Task: estimate the HSE06 on r2SCAN geometries result for a Zn atom (with a share of the trapped electrons; neighbours O at 1.93, 2.10 and 2.25 Å; nearest metal Ga at 2.35 Å; 5.42 Å from the defect) at interstitial H (charge -1; as a hydroxyl; nearest metals Zn at 2.5 Å, Ga at 2.6 Å, Ga at 2.6 Å, Zn at 2.7 Å and Zn at 2.9 Å) in amorphous gallium-zinc oxide (1:1 Ga:Zn) (remark: such values missed their lab check; a learned potential made the glass; metals trap two of the electrons).
Answer: C_Q (e²qQ/h) of ⁶⁷Zn 29.4 MHz and asymmetry parameter of the nuclear quadrupole interaction 0.77

Q: What does LAK on r2SCAN geometries give for a Zn atom (bonded to 4 O at 1.90 to 2.01 Å) in amorphous gallium-zinc oxide (5:1 Ga:Zn) (pristine, quenched model 3) (remark: such values missed their lab check; a learned potential made the glass)?
A: The C_Q (e²qQ/h) of ⁶⁷Zn is 24.2 MHz.

Task: estimate the DFT (r2SCAN) result for a Zn atom (bonded to 4 O; 3.11 Å from the defect) at an O vacancy (charge +2; the missing O was bonded to 1 Ga and 2 Zn; nearest metals Zn at 2.3 Å, Zn at 2.6 Å, Ga at 2.9 Å, Zn at 3.1 Å and Zn at 3.1 Å) in amorphous Ga-Zn oxide (Ga:Zn = 1:2) (remark: such values missed their lab check; a learned potential made the glass; the sign means little, as η is near 1).
Answer: C_Q (e²qQ/h) of ⁶⁷Zn 17.1 MHz and asymmetry parameter of the nuclear quadrupole interaction 0.96

Task: estimate the HSE06 on r2SCAN geometries result for a Zn atom (bonded to 4 O; to 5 O without the defect; 2.59 Å from the defect) at an O vacancy with one H 2.6 Å away (charge -1; as H on metal; the missing O was bonded to 2 In and 2 Zn; the metals nearest to the vacant site are In at 1.6 Å, In at 1.9 Å, Zn at 2.6 Å, Zn at 2.7 Å and Zn at 2.9 Å) in In-Ga-Zn oxide (amorphous, 5:1:6 metal atomic ratio) (remark: such values missed their lab check; a learned potential made the glass; it may ionize in a larger cell; metals trap two of the electrons, and in HSE06 such forms are almost never as stable as charge +1).
Answer: C_Q (e²qQ/h) of ⁶⁷Zn 31.9 MHz